Simulation summary

oxidation of the Ge–Si bond in the SiGe cluster model GeH2(SiH3)-SiH3 by H2O2 in aqueous solution, explicit solvation by 4 further H2O, 1 mol/L etchant, a pathway other than the lowest identified, oxidation proceeding in one step
functional: PBE0-D3(BJ)/SMD//B3LYP-D4
remark: this method missed its lab check; ωB97M-V's barriers for Ge and SiGe are far above those from measured etch rates
maximum Gibbs energy rise from the reactants or any minimum to a later transition state at 25 °C: 120.7 kJ mol⁻¹